When a neutral H vacancy (4-fold site) in FrNaH2 (P4/nmm) (32-atom cell) is calculated with AM05, the total spin magnetic moment of the cell is 0.999 μ_B and the maximum atom-resolved spin moment is 0.014 μ_B.
When a V_H× center (1-fold site) in Cu2 F2 H3 K1 O8 P2 (C2/m, monoclinic) (supercell size: 36 atoms) is calculated with GGA-PBEsol (remark: doubtful: the moment doesn't fit the electron count, so bands are partly filled on this k-mesh), the total spin magnetic moment of the cell is 3.21 μ_B and the maximum atom-resolved spin moment is 0.681 μ_B.
We ran r²SCAN on a Hg_Ag center in Ag1 Li1 O4 S1 (I4̄, tetragonal) (substituted fraction x = 1/5) and found that its total spin magnetic moment of the cell is 1 μ_B and its maximum atom-resolved spin moment is 0.452 μ_B.
When a neutral Ag vacancy in K2NaAg3C6N6 (P-31m) (36-atom cell) is calculated with GGA-PBEsol, the total spin magnetic moment of the cell is 1 μ_B and the maximum atom-resolved spin moment is 0.175 μ_B.
We ran PBEsol+U on a V_Ni× center (site 2 of 3) in Ba6 Ni5 O15 (R32, rhombohedral) (supercell size: 26 atoms) and found that its total spin magnetic moment of the cell is 2 μ_B and its maximum atom-resolved spin moment is 0.338 μ_B.
When Ba1 O7 Rh4 S1 (Cm, monoclinic) (pair in the close arrangement) is calculated with HSE06, the total spin magnetic moment of the cell is 0.000 μ_B and the maximum atom-resolved spin moment is 0.636 μ_B.
We ran GGA-PBEsol on an Al_Cd center in Cd1 Cs2 F6 Ni1 (Fm3̄m, cubic) (substituted fraction x = 1/4) (remark: not the ground state) and found that its total spin magnetic moment of the cell is 7 μ_B and its maximum atom-resolved spin moment is 1.639 μ_B.
We ran GGA-PBEsol on a Pb_Ti center in L12 TiCo₃ (substituted fraction x = 1/8) (remark: doubtful) and found that its total spin magnetic moment of the cell is 21.03 μ_B.
We ran GGA-PBEsol on a Pt_Ti center in O3 Ru1 Ti1 (P2₁/m, monoclinic) (substituted fraction x = 1/8) and found that its total spin magnetic moment of the cell is 2 μ_B and its maximum atom-resolved spin moment is 0.754 μ_B.
We ran r²SCAN on a Se_As center in As1 Ga6 N2 P3 (P3m1, trigonal) (substituted fraction x = 1/4) (remark: doubtful: the moment doesn't fit the electron count, so bands are partly filled on this k-mesh) and found that its total spin magnetic moment of the cell is 0.556 μ_B and its maximum atom-resolved spin moment is 0.040 μ_B.
When a V_P× center (next to 1 Al and 3 Ga) in ordered Ga₂.₅Al₀.₅N₂P (R3, rhombohedral) (supercell size: 24 atoms) is calculated with GGA-PBEsol (remark: doubtful), the total spin magnetic moment of the cell is 0.161 μ_B and the maximum atom-resolved spin moment is 0.011 μ_B.
When a Cd_Tl center (site 1 of 2) in I4 S1 Tl6 (P4/mnc, tetragonal) (substituted fraction x = 1/24) is calculated with GGA-PBEsol (remark: doubtful: the moment doesn't fit the electron count, so bands are partly filled on this k-mesh), the total spin magnetic moment of the cell is 0.500 μ_B and the maximum atom-resolved spin moment is 0.107 μ_B.